DFT results

Ba3SrC6 [P-1], (2-21) surface
functional: r²SCAN+rVV10
specific surface energy: 0.7 J/m²

Al2Cr3N6 [P6322], (0001) surface
functional: DFT (r2SCAN)
specific surface energy: 2.8 J/m²

LiMgMnIn14As16 [C2], (10-1) surface
functional: DFT (r2SCAN)
specific surface energy: 0.6 J/m²

(2 1 3)-oriented Au5Cu2In surface [No. 139]
functional: DFT (r2SCAN)
specific surface energy: 0.9 J/m²

(2 1 1)-oriented CScZr surface [No. 216]
functional: DFT (r2SCAN)
specific surface energy: 1.9 J/m²

(10-12)-oriented C2SnZr3 surface [No. 194]
functional: DFT (r2SCAN)
specific surface energy: 1.9 J/m²

(3 0 1)-oriented NbNi8 surface [No. 139]
functional: DFT (PBEsol)
specific surface energy: 2.4 J/m²

(0 6 1)-oriented Al4Fe3N5 surface [No. 21]
functional: DFT (r2SCAN)
specific surface energy: 2.2 J/m²

(0 5 1)-oriented Ge2N2O surface [No. 44]
functional: r²SCAN+rVV10
remark: may be polar
specific surface energy: 1.9 J/m²

(0001)-oriented O6ScTeTl surface [No. 150]
functional: DFT (r2SCAN)
remark: may be polar
specific surface energy: 1.4 J/m²

Ca4P2O [I-42d], (112) surface
functional: r²SCAN+rVV10
remark: may be polar
specific surface energy: 0.7 J/m²

TaNbSb [P4/nmm], (001) surface
functional: DFT (r2SCAN)
specific surface energy: 0.1 J/m²

SbI [C2/m], (20-1) surface
functional: r²SCAN+rVV10
specific surface energy: 0.2 J/m²

(1 1 1)-oriented HfPt2Sc surface [No. 225]
functional: DFT (r2SCAN)
specific surface energy: 1.4 J/m²

(1 1 1)-oriented cubic pyrochlore Ca2O7Ta2 surface
functional: r²SCAN+rVV10
specific surface energy: 1.7 J/m²

(2 0 1)-oriented B2MgRu surface [No. 62]
functional: DFT (r2SCAN)
specific surface energy: 1.9 J/m²

(0 1 1)-oriented O23Zr12 surface [No. 1]
functional: DFT (r2SCAN)
specific surface energy: 1.3 J/m²

Ti7Al13 [Pmmm], (101) surface
functional: DFT (r2SCAN)
specific surface energy: 2.0 J/m²

CaLa2ZrO6 [Ibca], (111) surface
functional: DFT (r2SCAN)
specific surface energy: 0.8 J/m²

(11-20)-oriented N4Zr3 surface [No. 176]
functional: DFT (r2SCAN)
remark: may be polar
specific surface energy: 2.0 J/m²

Sc15Ru8Pt8Si [F-43m], (111) surface
functional: DFT (r2SCAN)
specific surface energy: 2.0 J/m²

(10-10)-oriented Hf2HgN2Y surface [No. 194]
functional: DFT (r2SCAN)
specific surface energy: 1.6 J/m²

SiO2 [Cmc21], (110) surface
functional: r²SCAN+rVV10
specific surface energy: 1.6 J/m²
measured: SiO2 (amorphous): mean surface energy = 0.26 J/m² (siloxane (Si-O-Si) surface)

(10-14)-oriented GeSc2Te surface [No. 166]
functional: DFT (r2SCAN)
specific surface energy: 0.7 J/m²